Crystal; System; Theory; Remark; ¹⁷O NMR quadrupolar coupling parameter C_Q [MHz]
amorphous In-Ga oxide (In:Ga = 3:1); O atom (bonded to 3 In at 2.06 to 2.10 Å), defect-free, quenched sample 1; LAK on r2SCAN geometries; "such values missed their lab check; a learned potential made the glass"; 5.68
amorphous InGaZnO4; "O atom (bonded to 1 In, 1 Ga and 1 Zn; 3.15 Å from the defect) at an O vacancy (charge +2; the missing O was bonded to 2 Ga and 1 Zn; nearest metals Ga at 2.3 Å, Zn at 2.4 Å, Ga at 2.4 Å, Ga at 3.1 Å and In at 3.5 Å)"; LAK on r2SCAN geometries; "such values missed their lab check; a learned potential made the glass"; 4.03